Simulation summary

Cu3CdSn2O6 (No. 99) by r2SCAN+rVV10 → lattice constant a 3.894 Å, lattice constant c 10.04 Å, density 6.941 g/cm³, mean distance to the nearest neighbour 2.053 Å, mean distance from Cd to its 8 nearest neighbours 2.539 Å
SrTiN2(100) surface (No. 129), 5.8 Å thick layer by HSE06 → surface energy 1.37 J/m²
Ca3Cu2O4Br2 (No. 139) by r2SCAN+D3(BJ) → density of states within about 0.4 eV of the Fermi level 0.135 states/eV per atom
ZrW2MoN2 (P4mm), (110) surface, 4.3 Å film by r2SCAN → work function 3.90 eV
Sc3Zn8Al (No. 160), Sn_Al, 1-in-4 replacement by LDA → density of states within about 0.4 eV of the Fermi level 0.711 states/eV per atom
Ag5CuSn2 (No. 42), neutral V_Ag (site 2 of 5), periodic cell with 32 atoms by OFR2 → density of states within about 0.4 eV of the Fermi level 0.292 states/eV per atom
Hf3Zr3MnSn2 (No. 189), As_Sn, As doping level: 16.7% by HSE06 → density of states within about 0.4 eV of the Fermi level 0.715 states/eV per atom
Zr2Zn3(001) surface (No. 63), 4.2 Å thick layer by HSE06 → computed band gap 0.00 eV
UV2O6(11-20) surface (No. 162), 9.9 Å thick layer by r2SCAN → ionization energy 4.84 eV
Cd2Zn2S3Te(11-20) surface (No. 160), 10.1 Å thick layer by PBEsol → surface energy 0.19 J/m²
HfZrTi2As2 (No. 107) by HSE06 → density of states within about 0.2 eV of the Fermi level 0.371 states/eV per atom
CsLiPbSe2(001) surface (No. 12), 9.8 Å thick layer by LDA → ionization energy 3.79 eV
Pd4Cu3Sn2 (C2/m), neutral Sn vacancy, 36-atom cell by HISS → density of states within about 0.4 eV of the Fermi level 0.236 states/eV per atom
CaRhSn2, (001) film, roughly 15 Å in thickness, outermost Sn sites occupied by Ga by r2SCAN → density of states within about 0.2 eV of the Fermi level 0.391 states/eV per atom
Cr2Ir (No. 227), neutral V_Cr, periodic cell with 24 atoms by vdW-DF-cx+U → density of states within about 0.4 eV of the Fermi level 0.677 states/eV per atom
ZrMo2O8 (No. 12), Ta_Zr, 1-in-4 replacement by r2SCAN+rVV10 → lattice constant a 9.581 Å, lattice constant b 6.009 Å, lattice constant c 5.451 Å, mean distance from the doped site to its 6 nearest neighbours 1.976 Å, change in volume per atom -0.444 %